Simulation summary

Crystal & Symmetry & Case & Functional & Remark & Defect formation enthalpy ΔHf [eV] \\
\hline
Al2CuIr & Cmme, no. 67 & neutral aluminum-site vacancy (12-fold site), 32-atom cell, from the pure elements & r2SCAN meta-GGA & - & 2.31 \\
ordered Zr0.5Ti0.5N & R-3m, no. 166 & neutral antisite titanium on the zirconium sublattice, 32-atom cell, from the pure elements & DFT (PBEsol) & - & 0.14 \\
InMg5 & P-62m, no. 189 & neutral magnesium-site vacancy (next to 3 In and 9 Mg), 36-atom cell, Mg-rich & PET-OMAD-S (machine-learned potential) & - & 0.48 \\
PbCl2-type barium chloride & - & neutral barium-site vacancy, 24-atom cell, Cl-rich & MACE-MPA-0 (machine-learned potential) & - & 0.42 \\
AlAgSb4O12 & P2/m, no. 10 & neutral antimony-site vacancy (site 1 of 2), 36-atom cell, from the pure elements & DFT (PBE) & doubtful & 8.11 \\
ordered Mg0.5Zn0.5Se & R-3m, no. 166 & neutral zinc-site vacancy, 28-atom cell, from the pure elements & DFT (PBE) & - & 2.00 \\
Au2La & Imma, no. 74 & neutral gold-site vacancy, 24-atom cell, La-rich & SCAN & doubtful: it includes the strain energy of another functional's geometry & 0.00 \\
RuBiO3 & R3c, no. 161 & neutral antisite bismuth on the ruthenium sublattice, 30-atom cell, from the pure elements & DFT (PBE) & doubtful: it includes the strain energy of another functional's geometry & 1.96 \\
ordered W0.5Mo0.5S2 & P-6m2, no. 187 & neutral sulfur-site vacancy (next to 3 Mo), under +2.25% of biaxial strain in the (0001) plane, 24-atom cell, from the pure elements & optB88-vdW & - & 3.45 \\
Li3BS3 & Pnma & neutral Li vacancy (site 2 of 2), 28-atom cell, from the pure elements & DFT (PBEsol) & - & 3.45 \\
lautite (CuAsS) & Pnma, no. 62 & neutral antisite copper on the sulfur sublattice, 24-atom cell, from the pure elements & PET-MAD-S 1.6 (machine-learned potential) & - & 2.70 \\
Na3Cl2Br & I4/mmm, no. 139 & neutral chlorine-site vacancy, 30-atom cell, from the pure elements & DFT (PBEsol) & - & 4.41 \\
MgGeFe4O8 & F-43m & neutral Fe vacancy, 28-atom cell, from the pure elements & r2SCAN meta-GGA & doubtful: it includes the strain energy of another functional's geometry & 3.02 \\
2H-MoSe2 & P63/mmc & neutral Mo vacancy, 24-atom cell, Mo-rich & optB88-vdW & doubtful: it includes the strain energy of another functional's geometry & 4.63 \\
Mo3NbS5Se3 & P3m1, no. 156 & neutral antisite selenium on the sulfur sublattice (site 3 of 5), 36-atom cell, from the pure elements & DFT-LDA & doubtful: it includes the strain energy of another functional's geometry & 0.76 \\
MoWC & I-4m2, no. 119 & neutral tungsten-site vacancy, 30-atom cell, from the pure elements & PET-OMAD-S (machine-learned potential) & - & 2.70 \\
hafnium silicon telluride (HfSiTe) & P4/nmm, no. 129 & neutral hafnium-site vacancy, 24-atom cell, from the pure elements & r2SCAN+D3(BJ) & - & 4.71 \\
Bi2Sb2Se3Te3 & Cm, no. 8 & neutral tellurium self-interstitial, 30-atom cell, from the pure elements & PET-OMat-S+D3(BJ) (machine-learned potential) & - & 1.97 \\
SnGeSi4N8 & Pm, no. 6 & neutral nitrogen-site vacancy (site 3 of 8), 28-atom cell, from the pure elements & PET-OMat-S (machine-learned potential) & - & 2.53 \\
BiNaH6 & R-3, no. 148 & neutral antisite bismuth on the sodium sublattice, under -1.5% of biaxial strain in the (0001) plane, 32-atom cell, from the pure elements & revPBE+D3(BJ) & doubtful: it relaxed to a cell whose proportions differ from the given one's by over 8% & 1.44 \\
ordered Hf0.75Zr0.25O2 & P1, no. 1 & neutral hafnium-site vacancy (site 1 of 3), 24-atom cell, from the pure elements & DFT (PBE) & doubtful & 15.63 \\
In6PAs5 & Cm & neutral In vacancy (site 5 of 6), 36-atom cell, from the pure elements & BLYP & doubtful: it includes the strain energy of another functional's geometry & 2.36 \\
Mn2TiB6 & R-3m, no. 166 & neutral hydrogen at an interstitial site, 36-atom cell, from the pure elements & MACE-MPA-0 (machine-learned potential) & - & 1.24 \\
yttrium orthoaluminate (YAlO3) & Imma, no. 74 & neutral oxygen-site vacancy (5-fold site), 40-atom cell, from the pure elements & SevenNet-0+D3(BJ) (machine-learned potential) & - & 8.37 \\